Calculated properties

## Sr7Bi3O2 in No. 139, neutral bismuth on the strontium site (Bi_Sr) (site 3 of 3), supercell of 24 atoms
DFT-HSE06 results
density of states within about 0.4 eV of the Fermi level: 0.150 states/eV per atom

## NbPdGe in No. 189, neutral germanium on the palladium site (Ge_Pd), supercell of 27 atoms
vdW-DF-C09 results
density of states within about 0.4 eV of the Fermi level: 0.650 states/eV per atom